DFT results

VASP (RPBE) run on Cu/Ru(0001) at −1% strain, 145 °C, 10 Pa (remark: counted from water less hydrogen) finished: ΔE(O*) = 0.81 eV
Our DFT code (PBE) run on Pt/Ir(111), 190 °C, 10000 Pa (remark: counted from water less hydrogen) finished: ΔE(O*) = 1.79 eV
Our DFT code (PBE) run on Ru(0001) with a top layer of Os3Cu (temp. 300 °C, pressure 100 Pa) (remark: counted from water less hydrogen) finished: ΔE(O*) = -0.59 eV
RPBE run on Pt(111) surface under +2% strain at 350 °C and 10000 Pa (remark: counted from water less hydrogen) finished: ΔE(O*) = 1.34 eV
Our DFT code (PBE) run on +1.5%-strained Rh/Ru(0001) surface at 10000 Pa and 290 °C (remark: counted from water less hydrogen) finished: ΔE(O*) = 0.61 eV
VASP (RPBE) run on Cu/Ir(111), 250 °C, 100 Pa (remark: counted from water less hydrogen) finished: ΔE(O*) = 0.66 eV
VASP (RPBE) run on Os(0001)-supported Os3Au overlayer (applied strain −1.5%, 70 °C, 10000 Pa) (remark: counted from water less hydrogen) finished: ΔE(O*) = -0.06 eV
VASP (RPBE) run on (111) facet of Ag (300 °C, 100 Pa) (remark: counted from water less hydrogen) finished: ΔE(O*) = 2.21 eV
VASP (RPBE) run on Ir/Ru(0001) with an interlayer of Re (100 °C, 100 Pa) (remark: counted from water less hydrogen) finished: ΔE(O*) = 1.52 eV
Our DFT code (PBE) run on Os(0001)-supported Os3Ag overlayer (applied strain −1%, 300 °C, 1000 Pa) (remark: counted from water less hydrogen) finished: ΔE(O*) = -0.47 eV
Our DFT code (PBE) run on Pt/Ru(0001) at 400 °C and 10000 Pa (remark: counted from water less hydrogen) finished: ΔE(O*) = 1.87 eV
Our DFT code (PBE) run on Rh(111) surface under −1% strain at 135 °C and 100 Pa (remark: counted from water less hydrogen) finished: ΔE(O*) = 0.69 eV
VASP (RPBE) run on Ir(111) with a top layer of Pt3Au (temp. 400 °C, pressure 10000 Pa) (remark: counted from water less hydrogen) finished: ΔE(O*) = 1.83 eV
VASP (RPBE) run on Pt/Ir/Ru(0001) (ε = −1.5%, T = 300 °C, p = 10000 Pa) (remark: counted from water less hydrogen) finished: ΔE(O*) = 2.11 eV
VASP (RPBE) run on Au3Pd on Pd-covered Au(111) at 10000 Pa and 400 °C (remark: counted from water less hydrogen) finished: ΔE(O*) = 2.04 eV
Our DFT code (PBE) run on Ir/Ru(0001) at 160 °C and 10000 Pa (remark: counted from water less hydrogen) finished: ΔE(O*) = 1.11 eV
Our DFT code (PBE) run on Pd(111) with a top layer of Ag3Pd (temp. 180 °C, pressure 10000 Pa) (remark: counted from water less hydrogen) finished: ΔE(O*) = 1.96 eV
RPBE run on Pt/Co/Ru(0001), 25 °C, 1 Pa (remark: counted from water less hydrogen) finished: ΔE(O*) = 2.40 eV
Our DFT code (PBE) run on Ru(0001) with a top layer of Ir3Ru (temp. 160 °C, pressure 10000 Pa) (remark: counted from water less hydrogen) finished: ΔE(O*) = 0.78 eV
RPBE run on (0001) facet of Os (400 °C, 100 Pa) (remark: counted from water less hydrogen) finished: ΔE(O*) = -0.02 eV
RPBE run on Ir3Au/Ru(0001) at −1% strain, 170 °C, 10000 Pa (remark: counted from water less hydrogen) finished: ΔE(O*) = 0.81 eV
VASP (RPBE) run on Os3Pt/Os(0001), 400 °C, 100 Pa (remark: counted from water less hydrogen) finished: ΔE(O*) = -0.07 eV
RPBE run on Cu(111) surface under +2% strain at 235 °C and 10000 Pa (remark: counted from water less hydrogen) finished: ΔE(O*) = 0.95 eV
VASP (RPBE) run on Ru(0001)-supported Pt3In overlayer (applied strain −1%, 160 °C, 10000 Pa) (remark: counted from water less hydrogen) finished: ΔE(O*) = 1.93 eV
RPBE run on Ag(111) with a top layer of Au3In (temp. 250 °C, pressure 1 Pa) (remark: counted from water less hydrogen) finished: ΔE(O*) = 2.00 eV
RPBE run on (0001) facet of Ru (300 °C, 100 Pa) (remark: counted from water less hydrogen) finished: ΔE(O*) = -0.20 eV
Our DFT code (PBE) run on Pt/Ag(111) at 100 °C and 100 Pa (remark: counted from water less hydrogen) finished: ΔE(O*) = 0.88 eV
RPBE run on Ru(0001) with a top layer of Pt3Ru (temp. 250 °C, pressure 100 Pa) (remark: counted from water less hydrogen) finished: ΔE(O*) = 1.28 eV
Our DFT code (PBE) run on Cu/Ni(111), 250 °C, 100 Pa (remark: counted from water less hydrogen) finished: ΔE(O*) = 1.05 eV